First-principles data

Crystal; Symmetry; Functional; Volume [A^3/atom]
LiNbCo2B8 (lithium niobium cobalt boride); Amm2, no. 38; r2SCAN meta-GGA; 8.2
TaNb3Mn8Sn4; Pm-3m; DFT (PBEsol); 14.2
AgScMoO5 (silver scandium molybdenum oxide); C2/c, no. 15; r2SCAN meta-GGA; 14.4
Zn2Sc2O5; Pc; r2SCAN meta-GGA; 11.7